Simulation summary

With HSE06 hybrid DFT, we obtain for an As vacancy near the interface of pseudomorphic In0.5Ga0.5P on GaAs(001) (7.7 Å into the GaAs from interface 1, at a site bonded to 4 Ga) (remark: one site in one model; a metastable level; this method missed its lab check) a +1/0 CTL relative to the In0.5Ga0.5P VBM of 1.11 eV, an E_CBM(In0.5Ga0.5P) − ε(+1/0) of 0.65 eV, a 0/-1 CTL relative to the GaAs VBM of 0.62 eV, an E_CBM(GaAs) − ε(0/-1) of 0.63 eV, a 0/-1 CTL relative to the In0.5Ga0.5P VBM of 0.97 eV and an E_CBM(In0.5Ga0.5P) − ε(0/-1) of 0.79 eV.